First-principles data

formula	symmetry	case	method	peak thermoelectric power factor per relaxation time at 300 K [×10¹⁰ W/(m K² s)]	peak thermoelectric power factor per relaxation time at 600 K [×10¹⁰ W/(m K² s)]	peak thermoelectric power factor per relaxation time at 900 K [×10¹⁰ W/(m K² s)]
ZnSnAs2 (zinc tin diarsenide)	P-4m2	conduction electrons	HSE06+SOC	3.4	11	22